First-principles data

Compound; Symmetry; Case; Theory; Remark; Result
CoCu6; C2/m, no. 12; -; EAM (force field); -; "Hill shear modulus 51.43 GPa; polycrystalline Young's modulus (Hill) 136.7 GPa; νH 0.329; polycrystalline longitudinal elastic wave velocity vl 4.760 km s⁻¹; transverse sound velocity vt of the polycrystalline aggregate 2.404 km s⁻¹; Debye temperature derived from elastic moduli 353.1 K"
Nb4V2Mo3; P-3m1, no. 164; under biaxial strain of -2% in the (0001) plane; GGA-PBEsol; -; calculated energy gap 0.00 eV
MnCo3Pt2Ni2; P-4m2; -; HSE12s; -; total magnetic moment per atom 1.62 μB per atom
LuGaO3; C2/m, no. 12; -; GGA-PBEsol; doubtful; harmonic mean of the directional hole effective masses 1.276 m_0
CaZn7O8; P3m1, no. 156; -; DFT-LDA; -; calculated energy gap 1.03 eV
Ge2Ga2S5; P-3m1; -; N12-SX; -; calculated energy gap 0.00 eV
tetragonal SrSnO3; I4/mcm; -; GGA-PBEsol; -; median optical excitation energy 8.289 eV
InNbS3; P21/m; +0.5% biaxial strain in the (100) plane; r2SCAN-L; -; D(E) averaged from about 0.2 eV below to about 0.2 eV above EF 0.211 states/eV per atom
MgLiCuSnSTe3; P1, no. 1; -; GW (G₀W₀@r2SCAN); -; "photon energy at which the absorption coefficient reaches 10 μm⁻¹ 1.938 eV; reflectivity at 589 nm 30.15 %; refractive index at 589 nm 3.213; k at 589 nm 0.807; refractive index at 193 nm 2.223; k at 193 nm 2.085"
Hf4MnCu; P4/mmm, no. 123; -; optB86b-vdW; -; "D(E) averaged from about 0.2 eV below to about 0.2 eV above EF 1.303 states/eV per atom; spin polarisation of the electronic states near the Fermi level -8.42 %; largest local spin magnetic moment μ_spin 0.139 Bohr magnetons"
Nd2FeNiO6; P4/mmm, no. 123; -; GGA-PBEsol; -; average volume per atom 10.6 Å³/atom
Mg3Pd4Pb2; P-3m1, no. 164; -; HSEsol; -; average volume per atom 17.5 Å³/atom
HfZrTaTe6; P3m1; -; r²SCAN; -; calculated energy gap 0.00 eV
KAlSe2; I-42d, no. 122; pressurized to 4 GPa; evGW@r2SCAN; -; calculated energy gap 4.89 eV
Ti3SeTe5; P3m1, no. 156; sheared by +3% between the [1-100] and [11-20] axes; r2SCAN+D3(BJ); -; "D(E) averaged from about 0.2 eV below to about 0.2 eV above EF 0.404 states/eV per atom; elastic strain energy 2.325 meV atom⁻¹; τ 1.000 GPa"
Cd2Mg6S5Te3; P3m1; +0.5% biaxial strain in the (0001) plane; r2SCAN+rVV10; -; harmonic mean of the directional hole effective masses 0.380 m_0